Calculated properties

| Formula | System | Functional | Remark | Result |
|---|---|---|---|---|
| a-C:H network whose H atomic fraction is 36% (represented by C96H54) | one Kr atom, at the bottleneck of one simulation cell, centered 1.49 Å from the nearest atom of the unperturbed glass, shortest guest–host contact Kr···H 1.94 Å | rev-vdW-DF2 on r²SCAN+rVV10 geometries | not checked against measurements; the glass is a bond-switching model | gas permeation barrier, taken as the maximum insertion energy along the easiest path through the glass with respect to the free gas 4.26 eV; percolation barrier for diffusion through the glass, measured from the deepest site 4.58 eV |
| amorphous carbon-doped silicon oxide (SiCOH) with a methyl/Si molar ratio of two thirds (represented by Si27C18O45H54) | one Kr atom, at the bottleneck of one simulation cell, centered 2.53 Å from the nearest atom of the unperturbed glass, shortest guest–host contact Kr···H 2.77 Å | r²SCAN+rVV10 | not checked against measurements; the glass is a bond-switching model | gas permeation barrier, taken as the maximum insertion energy along the easiest path through the glass with respect to the free gas 0.20 eV; percolation barrier for diffusion through the glass, measured from the deepest site 0.47 eV; zero-point contribution to the permeation barrier 0.01 eV |
| low-density non-crystalline SiO2 | one Ar atom, at the migration bottleneck of one glass model, inside a ring with 9 Si and 9 O members, centred 2.61 Å from the nearest atom before gas insertion, tightest contact 2.83 Å from guest Ar to host O | r²SCAN+rVV10 | not checked against measurements; the glass is a bond-switching model | gas permeation barrier, taken as the maximum insertion energy along the easiest path through the glass with respect to the free gas 0.08 eV; percolation barrier for diffusion through the glass, measured from the deepest site 0.30 eV; zero-point contribution to the permeation barrier 0.01 eV |
| organosilica glass (SiCOH) with equimolar CH3 and Si (model composition Si22C22O33H66) | one triplet O2 molecule, at the bottleneck of one simulation cell, centered 1.19 Å from the nearest atom of the unperturbed glass, shortest guest–host contact O···H 2.53 Å | rev-vdW-DF2 on r²SCAN+rVV10 geometries | not checked against measurements; the glass is a bond-switching model; the search can miss sites where the gas takes an electron or reacts; what the saddle joins is unconfirmed; one of the path's saddles is unconfirmed, so the barrier may be too low; the top is approximate, as no saddle converged | gas permeation barrier, taken as the maximum insertion energy along the easiest path through the glass with respect to the free gas 0.11 eV; percolation barrier for diffusion through the glass, measured from the deepest site 0.25 eV |
| methyl-terminated OSG (SiCOH) with Me/Si ≈ 0.33 (Si30C10O55H30 cell) | one Kr atom, bottleneck site of one supercell, within a ring formed by 12 Si and 12 O atoms, centred 1.58 Å from the closest atom of the undistorted network, shortest contact Kr···H = 2.65 Å | r²SCAN on r²SCAN+rVV10 geometries | not checked against measurements; the glass is a bond-switching model | gas permeation barrier, taken as the maximum insertion energy along the easiest path through the glass with respect to the free gas 0.90 eV; percolation barrier for diffusion through the glass, measured from the deepest site 1.00 eV |
| hydrogenated amorphous SiCN with 39 atomic percent hydrogen (simulated as Si36N22C28H54) | one NH3 molecule, single-cell bottleneck, center-to-nearest-atom distance 1.84 Å in the pristine glass, closest gas–glass approach 1.97 Å between H and H | rev-vdW-DF2 on r²SCAN+rVV10 geometries | not checked against measurements; the glass is a bond-switching model | gas permeation barrier, taken as the maximum insertion energy along the easiest path through the glass with respect to the free gas 0.03 eV; percolation barrier for diffusion through the glass, measured from the deepest site 0.48 eV |
| FSG dielectric (SiOF) with [F] = 7 at.% (Si36F8O68) | one NO molecule, bottleneck aperture in one simulation box, ringed by 11 Si and 11 O atoms, centered 2.02 Å from the closest atom of the empty glass, 2.61 Å O-to-F closest contact | PBE0-D3(BJ) on r²SCAN+rVV10 geometries | not checked against measurements; the glass is a bond-switching model; the search can miss sites where the gas takes an electron or reacts | gas permeation barrier, taken as the maximum insertion energy along the easiest path through the glass with respect to the free gas 0.48 eV; percolation barrier for diffusion through the glass, measured from the deepest site 0.71 eV |
| CH2-bridged OSG (SiCOH) with CH2 at 25% of the bridging sites (modeled as Si32C16O48H32) | one HCl molecule, at the bottleneck of one simulation cell, centered 1.45 Å from the nearest atom of the unperturbed glass, shortest guest–host contact H···O 1.93 Å | PBE0-D3(BJ) on r²SCAN+rVV10 geometries | not checked against measurements; the glass is a bond-switching model; what the saddle joins is unconfirmed; a lower path may be missing; the top is approximate, as no saddle converged | gas permeation barrier, taken as the maximum insertion energy along the easiest path through the glass with respect to the free gas 0.47 eV; percolation barrier for diffusion through the glass, measured from the deepest site 1.01 eV |
| Si32P4O74 model of phosphosilicate glass with one phosphorus atom per eight silicon atoms | one CH4 molecule, at the bottleneck of one simulation cell, centered 2.08 Å from the nearest atom of the unperturbed glass, shortest guest–host contact H···O 2.08 Å | r²SCAN+rVV10 | not checked against measurements; the glass is a bond-switching model | gas permeation barrier, taken as the maximum insertion energy along the easiest path through the glass with respect to the free gas 1.14 eV; percolation barrier for diffusion through the glass, measured from the deepest site 1.48 eV; zero-point contribution to the permeation barrier 0.13 eV |
| a-SiN:H ([H] = 20 at.%, cell composition Si44N62H26) | one Ne atom, bottleneck site of one supercell, within a ring formed by 9 Si and 9 N atoms, centred 1.43 Å from the closest atom of the undistorted network, shortest contact Ne···H = 1.96 Å | PBE0-D3(BJ) on r²SCAN+rVV10 geometries | not checked against measurements; the glass is a bond-switching model | gas permeation barrier, taken as the maximum insertion energy along the easiest path through the glass with respect to the free gas 0.95 eV; percolation barrier for diffusion through the glass, measured from the deepest site 0.92 eV |
| Ga2O3 glass | one H2 molecule, at the migration bottleneck of one glass model, inside a ring with 5 Ga and 5 O members, centred 1.68 Å from the nearest atom before gas insertion, tightest contact 1.93 Å from guest H to host O | PBE0-D3(BJ) on r²SCAN+rVV10 geometries | not checked against measurements; a learned potential made the glass; bonds of the glass change; for the intact gas, which may also react with the glass | gas permeation barrier, taken as the maximum insertion energy along the easiest path through the glass with respect to the free gas 1.97 eV; percolation barrier for diffusion through the glass, measured from the deepest site 1.94 eV |
| Si3N4 glass | one H2 molecule, at the bottleneck of one simulation cell, centered 1.38 Å from the nearest atom of the unperturbed glass, shortest guest–host contact H···N 1.92 Å | rev-vdW-DF2 on r²SCAN+rVV10 geometries | not checked against measurements; a learned potential made the glass; for the intact gas, which may also react with the glass; the gas reacts beyond the saddle | gas permeation barrier, taken as the maximum insertion energy along the easiest path through the glass with respect to the free gas 2.68 eV; percolation barrier for diffusion through the glass, measured from the deepest site 2.60 eV |
| Zr2Al2O7 glass | one He atom, in one cell's bottleneck window, ringed by 2 Al, 2 Zr and 4 O, centered 1.59 Å from the nearest glass atom before guest insertion, minimum He–Al separation 1.74 Å | rev-vdW-DF2 on r²SCAN+rVV10 geometries | not checked against measurements; a learned potential made the glass; bonds of the glass change | gas permeation barrier, taken as the maximum insertion energy along the easiest path through the glass with respect to the free gas 2.10 eV; percolation barrier for diffusion through the glass, measured from the deepest site 1.57 eV |
| hydrogenated amorphous silicon carbide (SiC:H) with 42% H (modelled as Si40C44H60) | one Kr atom, at one cell's bottleneck, centred 1.53 Å from the nearest atom of the undisturbed glass, closest contact Kr to H 2.46 Å | rev-vdW-DF2 on r²SCAN+rVV10 geometries | not checked against measurements; the glass is a bond-switching model | gas permeation barrier, taken as the maximum insertion energy along the easiest path through the glass with respect to the free gas 1.69 eV; percolation barrier for diffusion through the glass, measured from the deepest site 1.73 eV |